Simulation summary

## C (space group Fd-3m), in shear on (001) along [100], other stresses relaxed
r2SCAN meta-GGA results
remark: past the first instability in r2SCAN
shortest C-C distance (among the unstrained crystal's neighbours, at the highest stress): 1.43 Å
longest C-C distance (among the unstrained crystal's neighbours, at the highest stress): 1.81 Å

## Σ11 (332)[1-10] symmetric tilt grain boundary in rock-salt TiC
r2SCAN meta-GGA results
shortest C-C distance: 1.34 Å
shortest C-Ti distance: 2.00 Å
shortest Ti-Ti distance: 2.86 Å

## Σ51 (551)[1-10] symmetric tilt grain boundary in rock-salt TaC
r2SCAN meta-GGA results
shortest C-C distance: 1.41 Å
shortest C-Ta distance: 2.09 Å
shortest Ta-Ta distance: 2.76 Å

## gaseous BH2OCH(CH2N(CH3)2)(CH3)
PBE0-D3(BJ) results
shortest C-C distance: 1.510 Å
longest C-C distance: 1.55 Å
shortest C-N distance: 1.460 Å
longest C-N distance: 1.49 Å

## (30-34) twin boundary in WC-type WC
r2SCAN meta-GGA results
remark: a lower structure may exist
shortest C-C distance: 2.60 Å
shortest C-W distance: 2.06 Å
shortest W-W distance: 2.63 Å

## V6C5 (space group P3_112)
rev-vdW-DF2 results
shortest C-C distance: 2.884 Å
shortest C-V distance: 1.917 Å
shortest V-V distance: 2.808 Å